{"formula": "Cs2Sn2PSb", "sg": "P3m1", "xc": "SOGGA11", "bulk modulus [GPa]": 16}
{"formula": "Al4PAs2Sb", "sg": "P-4m2", "xc": "DFT-PBEsol", "bulk modulus [GPa]": 70}